formula  symmetry  system  theory  remark  result
reaction cyclo[CCCCHCHCH]* → CCHCHCHCC* on Si-terminated tetragonal WSi2(112) precovered with 14.5 Si per nm²  -  cell cross-section 1.24 nm^2  harmonic transition-state theory on r2SCAN+rVV10//rev-vdW-DF2  the same calculation in rev-vdW-DF2 missed its lab check on clean surfaces' barriers; the surface itself rearranges; the layer rearranges into a lower form than its reference; the search may have missed a lower arrangement of the layer  log10 k$_{fwd}$ (s⁻¹) at 200 °C -12.3; log10 k$_{fwd}$ (s⁻¹) at 300 °C -7.9; log10 k$_{fwd}$ (s⁻¹) at 400 °C -4.7
Mg-Ta co-doped m-HfO$_{2}$ (P21/c), 6.25 cat% Mg and 12.5 cat% Ta  -  no applied stress, one SQS realization with cell contents Hf$_{26}$Ta$_{4}$Mg$_{2}$O$_{64}$  HSE06 on r2SCAN+rVV10 geometries  not checked against measurements  calculated E$_{gap}$ (counting any defect levels) 5.17 eV
wurtzite ZnO  P63mc  In on Zn's site next to a vacancy of Zn, in its lowest form at each charge  hybrid DFT (HSE06)  not checked against measurements  relaxation volume ΔV$_{rel}$ of the 0 charge state 7.8 Å^3; slope of the defect formation energy versus biaxial strain in the (001) plane (tensile positive) for charge state 0 -133 meV/%; lowest slope of formation energy vs. tensile strain among defect orientations, uniaxial stress along [100], charge 0 -41 meV/%; maximum ∂E$_{form}$/∂ε over orientations, uniaxial tension along [100] with lateral relaxation, charge state 0 -34 meV/%
surface reaction Zn(C$_{2}$H$_{5}$)$_{2}$_ads → Zn(C$_{2}$H$_{5}$)_ads + C$_{2}$H$_{5}$_ads over Ni(111)  -  -  r2SCAN+rVV10//rev-vdW-DF2  this method puts whole depositions too far uphill  ΔE$_{rxn}$ (species adsorbed separately) -0.80 eV
zircon-type hafnium(IV) silicate  -  N–N complex (N$_\text{O}$–N$_\text{O}$), charge -1, spin 1/2, about C1 symmetry, nucleus: Hf with 2 N at 2.03 to 2.24 Å and 6 O at 2.15 to 2.36 Å, 2.24 Å from the atom with the most spin  hybrid DFT (HSE06)  this charge is never the stable one; the isotropic part lacks core polarization  isotropic hyperfine coupling constant of ¹⁷⁷Hf -20.1 MHz; ¹⁷⁷Hf anisotropic hyperfine parameter b (A∥ = a + 2b) -0.59 MHz
4H-carborundum  -  Si–Ti complex (Si$_\text{C}$–Ti$_\text{Si}$), 4H polytype, charge +1, spin 1/2, on the quasi-cubic site of C and the quasi-cubic site of Si, about C3v symmetry, nucleus: C with 4 Si at 1.97 to 2.00 Å and 1 Ti at 2.16 Å, 4.66 Å from the atom with the most spin  DD-PBE0 on HSE06 geometries  -  isotropic ¹³C hyperfine coupling constant 2.69 MHz; ¹³C anisotropic hyperfine parameter b (A∥ = a + 2b) 3.25 MHz; ∫(ρ↑ − ρ↓) dV over the atom's Voronoi cell 0.024 electrons
ferroelectric LiNbO3  R3c  Pt on Li's site, in the growth that favours it most, with chemical potentials relative to the elements of 0 eV for Pt and -3.24 eV for Li  r2SCAN with HSE06 band edges  not checked against measurements  formation energy with the Fermi level at midgap 0.47 eV
bilayer of boron phosphide on MoSSe (Se-Mo-S from the bottom) midway between AbA Bc and AbA Ca stacking  -  sites labeled bottom to top, uppercase for anions and lowercase for cations, strained to the same lattice parameter  rev-vdW-DF2 in Quantum ESPRESSO on VASP's geometries  not checked against measurements; sensitive to the choice of valence shells  ΔE relative to AbA Bc stacking 25.92 meV per unit cell
bare Si$_{0.5}$Ge$_{0.5}$(100) with buckled dimers (p(2×2))  -  etch step COF2(g) → COF (on 1 Ge and 1 Si) + F (on 1 Si) (COF2 breaking its C-F bond), supercell cross-section 1.22 nm²  r2SCAN+rVV10  one random arrangement of the alloy; the saddle covers only a later part of the step  Δμ$_{⊥}$ per cell (initial surface → TS, outward positive) -0.15 e Å; Hirshfeld atomic charge q(Ge) of the reacting atom at the TS 0.05 e; Hirshfeld atomic charge q(Si) of the reacting atom at the TS 0.14 e; Hirshfeld atomic charge q(C) of the reacting atom at the TS 0.18 e; Hirshfeld atomic charge q(F) of the reacting atom at the TS -0.15 e
cobalt monosilicide  No. 198  vacancies created by randomly removing Si atoms, 12% of Si sites or 6.2 defects per 100 total sites, initial magnetic moments parallel  DFT (PBEsol)  not fully relaxed  minimum interatomic distance r$_{min}$ for Si-Si pairs 2.58 angstrom; d$_{min}$(Si–Co) 2.19 angstrom; minimum interatomic distance r$_{min}$ for Co-Co pairs 2.41 angstrom
amorphous mixed oxide of indium, gallium and zinc in the atomic proportions 1:4:1  -  O atom (bonded to 2 Ga and 1 Zn; 3.69 Å from the defect) at an O vacancy holding two H (charge +2; as one H on metal and a hydroxyl; the missing O was bonded to 1 In, 1 Ga and 1 Zn; nearest metals Ga at 2.0 Å, In at 2.2 Å, Zn at 2.2 Å, Ga at 3.2 Å and Ga at 3.8 Å)  LAK on r2SCAN geometries  such values missed their lab check; a learned potential made the glass  nuclear quadrupole coupling constant C_Q of ¹⁷O 4.17 MHz
amorphous mixed oxide of indium, gallium and zinc in the atomic proportions 5:1:3  -  O atom (of a hydroxyl; neighbours In at 2.25 Å (which has 3 O), In at 2.27 Å (6 O), In at 2.34 Å (6 O); H at 0.986 Å; 0.99 Å from the defect) at interstitial H (charge -1; as a hydroxyl; nearest metals In at 2.3 Å, Zn at 2.5 Å, In at 2.5 Å, In at 2.7 Å and Zn at 3.0 Å)  HSE06 ΔSCF on r2SCAN geometries  a learned potential made the glass; metals trap two of the electrons, and in HSE06 such forms are almost never as stable as charge +1; includes a lasting rearrangement of the glass; without the cell's charged background, about 0.2 eV higher per unit of positive charge  O 1s core-level binding energy shift relative to the O average in the defect-free film 1.08 eV